Simulation summary

With r2SCAN+D3, we obtain for Ni (Fm-3m) a longitudinal speed of sound of 6.36 km/s, a transverse speed of sound of 3.48 km/s and a Debye temperature of 524 K. Experimentally, it has a longitudinal speed of sound of 5700 m/s (293 K), a transverse speed of sound of 3.15 km/s and a Debye temperature of 450 K (low-temperature value). Calculations on α-CaF2 with DFT-LDA yield a longitudinal speed of sound of 6.92 km/s, a transverse speed of sound of 3.71 km/s and a Debye temperature of 528 K. Measurements on CaF2 (Fm-3m) find a longitudinal speed of sound of 6.674 km/s (fluorite, 295.5 K, Hill average of single-crystal constants, pulse ultrasonic), a transverse speed of sound of 3.665 km/s (fluorite, 295.5 K, Hill average of single-crystal constants, pulse ultrasonic) and a Debye temperature of 474 K (representative value). With DFT-LDA, we obtain for cubic Ba4Ag3Ge20 (Pm-3n, no. 223) a longitudinal speed of sound of 4.00 km/s, a transverse speed of sound of 2.02 km/s and a Debye temperature of 238 K. Experiment gives it a Debye temperature of 240 K (type-I clathrate, diffraction, single-crystal XRD ADPs). With AM05, we obtain for hcp Tm (P6_3/mmc, no. 194) a longitudinal speed of sound of 3.07 km/s, a transverse speed of sound of 1.84 km/s and a Debye temperature of 197 K. When it is measured, the longitudinal speed of sound is 3.009 km/s (293 K), the transverse speed of sound is 1.77 km/s and the Debye temperature is 200 K.